DFT results

Cu3BiTe4 (I-42m)
functional: LDA
DOS within ~0.2 eV of EF: 0.578 states/eV per atom

La3In4Ge2 (C2/m), (001)-plane biaxial strain: +3%
functional: SCAN+rVV10
DOS within ~0.2 eV of EF: 0.399 states/eV per atom

alpha-MoCl4 (C2/m), same cell size and shape as NbCl4
functional: rev-vdW-DF2
DOS within ~0.2 eV of EF: 0.567 states/eV per atom
near-EF spin polarization: 43.12 %
maximum local spin moment: 0.672 μ_B

Sc2FeGa4Ge2 (I4/mmm)
functional: PBEsol+SOC
DOS within ~0.2 eV of EF: 0.392 states/eV per atom

TiNb4 (I4/m), same cell size and shape as TiMo4
functional: PBEsol
DOS within ~0.2 eV of EF: 1.423 states/eV per atom

TiNb2TaC4 (P2/m)
functional: PBEsol
DOS within ~0.2 eV of EF: 0.332 states/eV per atom

Ru3Te2 (R32)
functional: HSE06
DOS within ~0.2 eV of EF: 0.585 states/eV per atom

Ta3W2CN4 (P3m1)
functional: BEEF-vdW
DOS within ~0.2 eV of EF: 0.244 states/eV per atom

Nd2Ru2Al (Immm), under 5 GPa pressure
functional: PBEsol
DOS within ~0.2 eV of EF: 2.901 states/eV per atom
near-EF spin polarization: 80.65 %
maximum local spin moment: 2.952 μ_B

Si5C3 (P-4m2), at 6 GPa
functional: WC
remark: doubtful
DOS within ~0.2 eV of EF: 0.230 states/eV per atom

HfZrTaSe6 (Cm)
functional: HISS
DOS within ~0.2 eV of EF: 0.241 states/eV per atom

PdCrTe4 (P2/m)
functional: HLE17
DOS within ~0.2 eV of EF: 0.425 states/eV per atom
near-EF spin polarization: 12.07 %
maximum local spin moment: 3.602 μ_B

HfTa2SiC4 (P3m1)
functional: r²SCAN
DOS within ~0.2 eV of EF: 0.501 states/eV per atom
GH: 72.50 GPa
aggregate Young's modulus Y (VRH): 193.1 GPa
second-order elastic constant C11: 316.2 GPa
second-order elastic constant C12: 127.6 GPa
second-order elastic constant C13: 141.7 GPa

CaCrRh2 (P4/mmm), under 3 GPa pressure
functional: PBEsol
DOS within ~0.2 eV of EF: 0.781 states/eV per atom
Fermi-surface average of vF: 3.236 10⁵ m/s
near-EF spin polarization: 35.36 %
maximum local spin moment: 1.870 μ_B
MCA energy (positive for easy-axis anisotropy): 0.067 meV/atom
magneto-crystalline anisotropy energy (MAE) per volume (positive values favour an easy axis): 0.695 MJ/m³

AuPb (P21/m)
functional: LDA (VWN)
DOS within ~0.2 eV of EF: 0.411 states/eV per atom
Fermi-surface average of vF: 9.616 10⁵ m/s

CePt2Zn3 (P6/mmm), (0001)-plane biaxial strain: -3%
functional: PBEsol
remark: doubtful
DOS within ~0.2 eV of EF: 1.164 states/eV per atom
maximum local spin moment: 0.013 μ_B